First-principles data

| formula | space group | case | theory | remark | formation energy [eV] |
|---|---|---|---|---|---|
| In4Ga3AlP8 | Cm | neutral point defect Va_Ga (site 1 of 2), 32-site supercell, all Δμ = 0 relative to the elemental phases | r2SCAN+rVV10 | doubtful | 4.50 |
| Y2LuScO6 | P-6m2 | neutral point defect Va_Y, 30-site supercell, all Δμ = 0 relative to the elemental phases | MACE-MPA-0+D3(BJ) (machine-learned potential) | - | 11.74 |
| In6NPAs4 | C2 | neutral P-on-As antisite (site 2 of 4), 36-atom cell, from the pure elements | r2SCAN | - | 0.05 |
| AuCu4Si | C2/m | neutral point defect Si_Au, 24-site supercell, all Δμ = 0 relative to the elemental phases | HSE06 | doubtful: it includes the strain energy of another functional's geometry | -0.05 |
| Hf2WIrO8 | Cmmm | neutral point defect B_i, 24-site supercell, all Δμ = 0 relative to the elemental phases | PBEsol | doubtful | 0.37 |
| MgPbSSe | P-6m2 | neutral point defect S_Se, 32-site supercell, all Δμ = 0 relative to the elemental phases | r2SCAN+rVV10 | - | -0.34 |
| cobalt carbodiimide | P63/mmc | neutral point defect N_C, 32-site supercell, all Δμ = 0 relative to the elemental phases | r2SCAN+rVV10 | doubtful: it includes the strain energy of another functional's geometry | 1.26 |
| ZrPd5Ga | P4/mmm | neutral point defect Va_Pd (12-fold site), 28-site supercell, all Δμ = 0 relative to the elemental phases | optPBE-vdW | - | 2.03 |